We ran PBE0-D3(BJ)//ωB97X-D3(BJ) on the reactant complex of the gas-phase ligand exchange Cu(iPr-amd) + SiCl4 → CuCl + SiCl3N(C(CH3)(NCH(CH3)2))(CH(CH3)2) (singlet; iPr-amd: N,N'-diisopropylacetamidinate) (remark: not checked against measurements) and found that its H_rel (298 K, separated reactants as zero) is -60.4 kJ/mol.

When the reactant complex of the gas-phase abstraction Rh(MeCp)(chd) + Cl → Rh(cyclo[C(CH2)CHCHCHCH])(chd) + HCl (doublet; chd: 1,3-cyclohexadiene) is calculated with PW6B95-D3(BJ)//ωB97X-D3(BJ) (remark: not checked against measurements), the H_rel (298 K, separated reactants as zero) is -192.4 kJ/mol.

We ran PW6B95-D3(BJ)//ωB97X-D3(BJ) on a gas-phase MoI₄ + SiF₂ → Mo(SiF₂I)I₃ insertion intermediate (triplet, with both the old and the new bonds, off the path) (remark: not checked against measurements) and found that its H_rel (298 K, separated reactants as zero) is -85.3 kJ/mol.

When an intermediate of the gas-phase ligand exchange MoO2F2 + TiCl4 → MoO2ClF + TiCl3F (singlet, with both the old and the new bonds) is calculated with PW6B95-D3(BJ)//ωB97X-D3(BJ) (remark: not checked against measurements), the H_rel (298 K, separated reactants as zero) is -19.8 kJ/mol.